HSE06 hybrid DFT predicts that an adatom of F on free-standing monolayer GaTe (remark: the same atoms are lower as another defect; such sites, shapes and spins missed their lab check) has a Δz of F above the outermost atomic plane (q = 0) of 2.20 angstrom, a Q_B(F) at q = 0 of -0.76 e, a total magnetic moment (spin only) in charge state -1 of 0.0 μ_B, a separation between the F atom and its closest neighbour, Ga, for q = -1 of 1.86 angstrom, a Δz of F above the outermost atomic plane (q = -1) of 1.34 angstrom and a Q_B(F) at q = -1 of -0.80 e.
RPBE on r2SCAN geometries gives slip by 1/2[110] on the (001) plane in AuAl2 in Fm-3m (between atomic planes 1.50 Å apart) (remark: not checked against measurements) a γ_usf with in-plane atomic positions held fixed and relaxation along the plane normal of 1669 mJ/m².
r2SCAN meta-GGA gives interstitial P (P(i)) in hexagonal InN (remark: the guest may have taken a host atom's site) a r_min(P–N), charge state q = +5 of 1.68 angstrom.
HSE06 hybrid DFT predicts that the C-vacancy pair (CN–VB) in BN in F-43m (in its lowest form at each charge) (remark: not checked against measurements) has a V_rel (q = 0) of 2.5 Å^3, a formation energy sensitivity to equibiaxial tensile strain in the (001) plane for the defect with charge 0, ∂E_form/∂ε of -97 meV/%, a lowest slope of formation energy vs. tensile strain among defect orientations, uniaxial stress along [110], charge 0 of -79 meV/% and a strain sensitivity of the defect formation energy under [110] uniaxial tensile stress, signed maximum over orientations (q = 0) of -19 meV/%.
PBE0-D3(BJ)//ωB97X-D3(BJ) predicts that gaseous FNO2 (name: nitryl fluoride) (remark: not checked against measurements) has a vertical ionization energy of 13.40 eV, an IE_ad (cation made up of loosely associated fragments) of 11.95 eV, an adiabatic electron affinity EA_ad (pronounced bond stretching in the anion) of 1.77 eV and a vertical photodetachment energy of the anion (markedly stretched structure) of 3.68 eV.
HSE06 hybrid DFT gives V_O–H complex near the a-HfO2/a-InGaZn4O7 interface (0.9 Å into the amorphous InGaZn4O7 from interface 2) (remark: one site in one model; the glass itself may hold the carrier; the passivant doesn't stay bonded at the defect; a nearby site is lower; a lower state of another sort isn't counted; includes a wider rearrangement of the stack; its depth differs with its charge; this method missed its lab check) an E(+3/+2) − E_V, with E_V of amorphous InGaZn4O7 of 0.28 eV.
rev-vdW-DF2 gives the reaction Ti(CH3)2Cp2* + H* → Ti(CH3)Cp2* + CH4* on Al-terminated Al3Ti(110) (remark: this method missed its lab check) a barrier height from the separately adsorbed reactants of 1.36 eV.
r2SCAN meta-GGA predicts that the Mg-H pair (Mg(Si)–H(i)) in low quartz (SiO2) (net spin 0 μB at charge +1 and 1 μB at charge 0, in a metastable form at charge 0) (remark: it has rearranged away from the named sites; one vibration describes it poorly; from an extrapolated curve; such values missed their lab check) has a Huang–Rhys factor for lattice relaxation after the charge-state change 0 → +1, evaluated in charge state +1 of 39.